interstitial O in amorphous In-Ga-Zn oxide (In:Ga:Zn = 1:4:1), at a site where it rests at charge 0 as a peroxide ion, with O bonded to In at 2.19 Å, In at 2.19 Å, and O bonded to Ga at 1.87 Å, In at 2.27 Å, Fermi level at the conduction band minimum, against ½O2 | HSE06 (relaxed in HSE06) (remark: a learned potential made the glass; not checked against measurements, and a related check on crystals missed; one site in one model; includes a lasting rearrangement of the glass) | energy required to form the defect in charge state -2 -2.43 eV
gas-phase reaction Li(EtCp) → Li + EtCp | PBE0-D3(BJ) (remark: not checked against measurements) | BDE_298 331.0 kJ/mol | ΔS(298 K, 1 bar) for the reaction 136 J/(mol K)
gas-phase reaction SiMe(NH2)3 → Si(NH2)3 + Me | CCSD(T)//PBE0-D3(BJ) | BDE_298 393.1 kJ/mol
clean α-Al2O3(0001) surface, C atom (bonded to 3 H and C; C-C 1.48 Å) of intact adsorbed acetylacetone (enol), surface coverage 0.73 nm⁻² | PBEsol ΔSCF on r2SCAN+rVV10 geometries (remark: at best metastable, as a reacted form is lower) | C 1s core-level binding energy (CLBE, from the surface's pre-adsorption vacuum level, aligned to one measured peak) 290.59 eV
gas-phase dissociation Co(CO)(NO)(SMe2)⁺ → Co(CO)(NO)⁺ + Me2S | ωB97M-V//ωB97X-D3(BJ) (remark: not checked against measurements; spin-contaminated) | D(0 K) 1.88 eV
hydroxylated MgO(111), with 13.1 bridging OH per nm², etch step *Mg + *OH + HCl(g) → *Mg-Cl + H2O(g) (HCl turning OH into H2O), A_cell = 0.91 nm² | RPBE//r2SCAN+rVV10 (remark: not checked against measurements; a barrierless path may exist; a higher saddle may lie on the way; the saddle covers only a later part of the step; the saddle covers only part of the step; the saddle may be that of another motion) | Ea,rev (from adsorbed products) 0.13 eV
gaseous VF⁻, anion of: vanadium monofluoride | ωB97M-V//ωB97X-D3(BJ) | ground-state multiplicity 4
sublimation Ag2(C10H19N2)2(s) → Ag2(C10H19N2)2(g) (C10H19N2 has SMILES CC(C)(C)N=C1CCC(C)(C)[N-]1), molecular crystal, space group P21/c, Z = 2 in the primitive cell | r2SCAN+rVV10//rev-vdW-DF2 (remark: the same calculation in rev-vdW-DF2 missed its lab check on differences between like compounds) | ΔE_sub (static, no vibrations) 169.0 kJ/mol | ΔH_subl at 298 K (est., static energy less 2RT) 164.0 kJ/mol
an adlayer of iPr-dad on Ni(111), 1.32 nm² cell, iPr-dad: 1,4-diisopropyl-1,4-diazabutadiene | optB88-vdW//rev-vdW-DF2 (remark: not checked against measurements) | average E_ads at 0.8 adsorbates/nm², negative for exothermic adsorption -2.66 eV | average E_ads at 1.5 adsorbates/nm², negative for exothermic adsorption -2.50 eV | average E_ads at 2.3 adsorbates/nm², negative for exothermic adsorption -1.88 eV
otherwise H-covered Si(001)-2×1, band of the wag of SiH2 bonded to Cl and Ge (one mode per cell) at the reacting site after the step SiH2Cl2(g) → SiH2Cl* + Cl* (at the two atoms of one dimer (bare Si and bare Ge)), 2.4 nm² cell | DFT (PBEsol) (remark: the product may have lower forms) | wave number (harmonic) 759 cm-1
Au on Pd's site in free-standing monolayer PdS2 (pentagonal) | r2SCAN+rVV10 (remark: a lower bound, as the guest's own compounds aren't counted; not checked against measurements) | formation energy at q = 0 under sulfur-rich conditions with face-centered cubic gold as the Au source 0.82 eV | formation energy at q = 0 under palladium-rich conditions with face-centered cubic gold as the Au source 1.47 eV
gas-phase reaction AlHCl2 → AlHCl + Cl | a collision-limit estimate on CCSD(T)//PBE0-D3(BJ) with Lindemann falloff (remark: not checked against measurements) | log₁₀ kub (s⁻¹), upper bound at T = 300 °C and p(N2) = 100 Pa -31.2
the gas-phase dissociative ionization e⁻ + tBuCHO → tBu⁺ + HCO + 2 e⁻, parent molecule: 2,2-dimethylpropanal | CCSD(T)//ωB97X-D3(BJ) | thermochemical threshold Eth(0 K) 10.26 eV
InN (P63mc), I2 stacking fault on (0001), under 3% tensile strain along the plane's normal, counting the work against that constant stress | PBEsol on r2SCAN geometries | electron potential energy discontinuity at the fault, positive if higher on the cation-face side -0.120 eV
Pca2₁ HfO2 with 6.25% Y on cation sites and 3.12% F on anion sites, stress-free, Hf30Y2O62F2 SQS supercell, one configuration | r2SCAN+rVV10 | mean strain-clamped static permittivity, electronic plus ionic 20.6 | static k value along the long a-axis at fixed strain 18.4 | static dielectric constant along b at fixed strain 22.0 | ε33^S (static, polar axis c) 21.4
elementary step SiF3CH3* + * → CH3* + SiF3* on Si-terminated TaSi2(10-12) | r2SCAN+rVV10//rev-vdW-DF2 (remark: not checked against measurements) | ΔEr (each adsorbed species calculated separately) -0.34 eV
bare Co(0001), ordered monolayer of the carboxylic acid C5H10O2 (R-COOH → RCOO* + ½ H2, R = butyl), 5.44 molecules per nm², 2 per cell | optB88-vdW on rev-vdW-DF2 geometries (remark: not checked against measurements) | grafting energy per molecule from the vapour onto the ungrafted surface (favourable when negative) -1.49 eV
HfO2/SiO2 on Si(001) (model 2), Si atom (bonded to 1 H at 1.49 Å, 1 O at 1.64 Å and 2 Si at 2.33 Å; 0.5 Å into the Si from the Si/SiO2 interface at the channel's lower face) in a stack | HSE06 hybrid DFT (remark: one small model of the interface) | ground-state intrinsic atomic orbital (IAO) charge on the silicon atom 0.69 e
clean Cu(111) vs. amorphous HfO2 with 6.7 OH/nm², initial uptake of HfCl4 after the inhibitor trimethoxy(phenyl)silane (100 Pa; a layer with a one-molecule gap in each cell wherever it stays), at 10 Pa precursor | transition-state theory on rev-vdW-DF2//r2SCAN+rVV10 (no better than guessing on published processes) (remark: this method missed its lab check on sticking probabilities; first steps on ideal surfaces, not a film's selectivity; one patch of a glass that a learned potential made; the limits are for a further step that takes 1 s or no time; this approach missed its lab check on selectivity; uptake on HfO2 is rough) | lower bound on log10 of the ratio of uptake rates, Cu(111) to HfO2, at 150 °C -8.8 | lower bound on log10 of the ratio of uptake rates, Cu(111) to HfO2, at 250 °C -10.2 | lower bound on log10 of the ratio of uptake rates, Cu(111) to HfO2, at 350 °C -11.1 | upper limit of log10 of the uptake rate on Cu(111) over that on HfO2 at 150 °C 0.0 | upper limit of log10 of the uptake rate on Cu(111) over that on HfO2 at 250 °C 0.0 | upper limit of log10 of the uptake rate on Cu(111) over that on HfO2 at 350 °C 1.0
2×1-reconstructed Si0.5Ge0.5(100) surface, one H per dimer atom, etch step (*Ge)2(*GeH)SiH + H2O(g) → (*Ge)2SiH(OH) + *GeH2 (H2O breaking the Si-Ge dimer bond), initial bond lengths at one Si site: Si–H 1.49 Å, Si–Ge 2.38, 2.39, 2.44 Å, cell area 1.22 nm² | r2SCAN+rVV10 (remark: this method missed its lab check on barriers; one random arrangement of the alloy) | forward activation barrier starting from the adsorbed reactant 1.14 eV | ETS − E_separated reactants 0.95 eV | transition-state energy relative to the final state, ETS − EFS 1.65 eV | overall activation energy, taken as the largest climb from any state to a later one 1.14 eV
one Pt atom filling a single Ni vacancy 0.5 Å beneath the Ni/Si-terminated (111) facet of NiSi, b < a < c setting | rev-vdW-DF2 (remark: this method missed its lab check on pure metals) | Pt-for-Ni substitutional energy E_subst (reference states: pure solid Pt, pure ferromagnetic solid Ni) -0.49 eV | segregation energy E_seg with respect to the same type of site at a depth of 4.0 Å (negative if this site is favoured) -0.33 eV
Ru3Sn7 (Im-3m), at the r2SCAN equilibrium geometry | r2SCAN + Boltzmann transport with a constant relaxation time (remark: this method missed its lab check on Hall coefficients for a constant mean free path) | weak-field ordinary Hall coefficient at 295 K 9.37 ×10⁻¹⁰ m³/C
InGaZnO4 (amorphous, quench rate = 270 K/ps), O atom (bonded to 2 In and 1 Ga; 2.94 Å from the defect) at interstitial H (charge +1; as a hydroxyl; nearest metals Ga at 2.3 Å, Ga at 2.5 Å, In at 3.2 Å, Ga at 3.4 Å and In at 3.5 Å) | r2SCAN meta-GGA (remark: such values missed their lab check; a learned potential made the glass; includes a lasting rearrangement of the glass) | C_Q(¹⁷O) 4.76 MHz | EFG tensor asymmetry 0.72
Zn-doped polar orthorhombic Hf0.5Zr0.5O2 (Pca2₁) with Zn on 6.25% of cation sites and charge-compensating vacancies on 3.12% of O sites, stress-free, single Hf15Zr15Zn2O62 special quasirandom structure, collective polarization reversal through the Pbcm intermediate with oxygen crossing the cation planes | r2SCAN+rVV10 (remark: not checked against measurements) | activation barrier for ferroelectric switching 159.6 meV per formula unit | reaction energy of polarization switching, E_final − E_initial, without dopant rearrangement 23.3 meV per formula unit | c-axis spontaneous polarization, half the polarization change on switching 69.5 μC/cm2
pre-reaction complex of the gas-phase ligand exchange TaI5 + Al(C2H5)3 → Ta(C2H5)I4 + Al(C2H5)2I, multiplicity = 1 | PBE0-D3(BJ)//ωB97X-D3(BJ) (remark: not checked against measurements) | enthalpy relative to the separated reactants at 298 K -47.8 kJ/mol
a free-standing (001) film of 6 cation layers cut from tetragonal (P42/nmc) HfO2, indexed on a 3.6 × 3.6 × 5.2 Å cell, at -3% biaxial strain, bare | r2SCAN+rVV10 (remark: not checked against measurements) | in-plane normal stress of the equally strained bulk along the 4.89 Å lattice vector (positive in tension) -20.92 GPa | in-plane stress σ orthogonal to the 4.89 Å cell vector (bulk reference at the same strain, + tensile, − compressive) -20.92 GPa | magnitude of σxy in the identically strained bulk (x along the 4.89 Å cell edge, y in-plane) 0.05 GPa | surface stress along the 4.89 Å cell edge (tensile positive) 4.32 N/m | surface stress f⊥ (perpendicular to the 4.89 Å cell edge, positive for tension) 4.32 N/m | abs. shear surface stress (along the 4.89 Å cell axis) 6.16 N/m
amorphous Si3N4, surface groups: 4.3 NH2/nm² + 4.3 NH/nm², reaction N-H* + HfCp2Me2 → N-Hf(C5H5)2Me* + CH4 (HfCp2Me2 = bis(cyclopentadienyl)dimethylhafnium) at a full inhibitor layer of acetylacetone (enol) (bound by Hacac + NH2* → C5H7O2* + NH3; 3.4 per nm²), less one molecule per cell,, in-plane cell area 1.16 nm² | ωB97M-V//r2SCAN+rVV10 (remark: not checked against measurements; its edge-sharing tetrahedra may be unusually reactive; one patch of a glass that a learned potential made; the slab has a lower form) | energy of the transition state with respect to the separated reactants 1.77 eV | ETS − EIS, with the adsorbed state as initial state (IS) 2.71 eV | transition-state energy difference between the inhibited and uninhibited surfaces (inhibited − uninhibited, each at its best site) 1.63 eV | adsorbed-product state energy with respect to the isolated reactants 0.09 eV | reaction energy including product desorption, relative to the separated reactants -0.79 eV
gaseous ZrF3(NHMe2), name: (dimethylamine)trifluorozirconium | ωB97M-V//ωB97X-D3(BJ) (remark: not checked against measurements) | adiabatic electron affinity (EA_a) 0.36 eV
RuF3* on Ru(0001) | optB88-vdW//rev-vdW-DF2 (remark: the same calculation in rev-vdW-DF2 missed its lab check on binding energies; some starts fell apart, so it may be short-lived) | adsorption Gibbs free energy ΔG_ads(T, p) at T = 200 °C and p = 10 Pa, harmonic approximation -3.00 eV | adsorption Gibbs free energy ΔG_ads(T, p) at T = 300 °C and p = 10 Pa, harmonic approximation -2.70 eV | adsorption Gibbs free energy ΔG_ads(T, p) at T = 400 °C and p = 10 Pa, harmonic approximation -2.40 eV
gas-phase dissociation Zr(OEt)4 → Zr(OEt)3 + OEt | ωB97M-V//ωB97X-D3(BJ) (remark: not checked against measurements; a structure keeps a stray imaginary mode) | bond cleavage energy at 0 K 4.80 eV
gas-phase dissociation BH2(OSiMe3) → BH(OSiMe3) + H | ωB97M-V//ωB97X-D3(BJ) (remark: not checked against measurements) | bond cleavage energy at 0 K 4.38 eV
a-InGaZnO (In:Ga:Zn = 5:1:3), In atom (bonded to 6 O; 3.35 Å from the defect) at an O vacancy (charge +2; the missing O was bonded to 1 In, 1 Ga and 2 Zn; nearest metals Zn at 2.0 Å, Zn at 2.3 Å, In at 2.6 Å, Ga at 2.9 Å and Ga at 3.2 Å) | LAK on r2SCAN geometries (remark: such values missed their lab check, which had only other elements; a learned potential made the glass; includes a lasting rearrangement of the glass) | QCC C_Q for In-115 -208 MHz